DFT results

With r2SCAN on HSE06 geometries, we obtain for Pt(Si)-Sn(Si) in diamond cubic silicon (charge -1, spin 1/2, about C1 symmetry, nucleus: Pt with 3 Si at 2.31 Å and 1 Sn at 2.56 Å, part of the defect and with the most spin) (remark: transition-metal guests' couplings missed their lab check; sensitive to the k-mesh; much of the isotropic part may be the PAW potential's error; rough, as it's sensitive to the k-mesh; the orbital term is left out, and may be large; in a test radical the isotropic part was over 25% off the all-electron value) an isotropic ¹⁹⁵Pt hyperfine coupling a of -271 MHz.